r2SCAN+rVV10 gives the W/o-Hf₀.₅Zr₀.₅O₂/W stack in short circuit ((001)-oriented Pca2_1 film, (110)-oriented metal) (8 cation planes thick, ordered alloy, bcc W strained to fit the film, abrupt single-domain model, polarization counted from cubic fluorite, with Ta in place of all the outermost cations and 1/2 O added for each outermost cation at its top interface, polarized toward the top interface) (remark: not checked against measurements) a zero-field out-of-plane polarisation of the structure at the film centre, referenced to the cubic fluorite phase of 52.7 μC/cm2, an electric displacement field at the center of the film of 51.8 μC/cm2, a strain normal to the interface at the film's mid-thickness, taking bulk with the same in-plane lattice as zero of 0.0 % and an average out-of-plane polar off-centering of cations relative to anions in the bulk of 0.29 Å.
r2SCAN+rVV10 predicts that a (001)-oriented SrRuO₃/P4mm-PbTiO₃/SrRuO₃ heterostructure with RuO₂-terminated electrodes under short-circuit boundary conditions (17 cation planes thick, ending in PbO, cubic perovskite SrRuO3 strained to fit the film, abrupt single-domain model, with Ba in place of all the outermost cations at its top interface, polarized away from the top interface) (remark: not checked against measurements; a band edge is near the Fermi level in r2SCAN+rVV10, so carriers may spill into the film) has a polarization perpendicular to the film for the geometry of its central layers, taken at zero electric field of 59.6 μC/cm2.
r2SCAN+rVV10 gives a tetragonal P4mm PbTiO₃(001) ferroelectric capacitor with Pt(001) electrodes under short-circuit boundary conditions (single-domain TiO₂-terminated slab at -1% biaxial misfit strain, 17 cation layers thick, fcc Pt constrained to the slab's in-plane lattice, abrupt contacts) (remark: not checked against measurements) a polarization perpendicular to the film for the geometry of its central layers, taken at zero electric field of 101.4 μC/cm2, an electric displacement field at the center of the film of 101.3 μC/cm2, a strain normal to the interface at the film's mid-thickness, taking bulk with the same in-plane lattice as zero of 0.0 % and an average out-of-plane polar off-centering of cations relative to anions in the bulk of 0.47 Å.
r2SCAN+rVV10 gives a short-circuited Ta(110)/wurtzite GaN(0001)/Ta(110) capacitor (8 cation planes thick, bcc Ta strained to fit the film, single domain) (remark: not checked against measurements; an interface reacted; carriers spilled into the film in r2SCAN+rVV10, so barriers and fields reflect a pinned band edge, not the interface) a zero-field out-of-plane polarisation of the structure at the film centre, referenced to the layered hexagonal structure of 137.1 μC/cm2 and an electric displacement field at the center of the film of 141.3 μC/cm2.
r2SCAN+rVV10 gives an MFM capacitor at V = 0 (film: Pca21 ZrO₂ (001), both electrodes: TiN (111) with Ti termination) (monodomain film of 8 cation layers, rocksalt TiN electrodes strained to the film lattice, sharp interfaces, P relative to cubic fluorite) (remark: not checked against measurements; a band edge is near the Fermi level in r2SCAN+rVV10, so carriers may spill into the film) a zero-field out-of-plane polarisation of the structure at the film centre, referenced to the cubic fluorite phase of 46.1 μC/cm2 and an electric displacement field at the center of the film of 44.4 μC/cm2.
r2SCAN+rVV10 gives a polar o-phase (Pca21) HfO₂(001) capacitor with SrO-terminated SrVO₃(001) top and bottom electrodes shorted together (8 cation planes thick, cubic perovskite SrVO3 strained to fit the film, abrupt single-domain model, polarization counted from cubic fluorite) (remark: not checked against measurements; the electrode is strained by up to 7.2%) a zero-field out-of-plane polarisation of the structure at the film centre, referenced to the cubic fluorite phase of 62.4 μC/cm2 and a strain normal to the interface at the film's mid-thickness, taking bulk with the same in-plane lattice as zero of -0.5 %.
r2SCAN+rVV10 predicts that a short-circuited ZrB₂(0001)/AlN(0001)/ZrB₂(0001) capacitor with a wurtzite film and Zr-terminated electrodes (8 cation layers thick, AlB₂-type ZrB₂ strained to match the film, abrupt interfaces, single domain) (remark: not checked against measurements) has a zero-field out-of-plane polarisation of the structure at the film centre, referenced to the layered hexagonal structure of 140.5 μC/cm2, an electric displacement field at the center of the film of 145.6 μC/cm2, a strain normal to the interface at the film's mid-thickness, taking bulk with the same in-plane lattice as zero of 0.4 % and an average out-of-plane polar off-centering of cations relative to anions in the bulk of 0.59 Å.
r2SCAN+rVV10 predicts that the Au/o-Hf₀.₅Zr₀.₅O₂/Au stack in short circuit ((001)-oriented Pca2_1 film, (111)-oriented metal) (8 cation layers thick, ordered alloy, fcc Au strained to match the film, abrupt interfaces, single domain, polarization relative to cubic fluorite) (remark: not checked against measurements; an electrode reconstructed) has a zero-field out-of-plane polarisation of the structure at the film centre, referenced to the cubic fluorite phase of 55.9 μC/cm2, an electric displacement field at the center of the film of 55.9 μC/cm2 and a strain normal to the interface at the film's mid-thickness, taking bulk with the same in-plane lattice as zero of -0.4 %.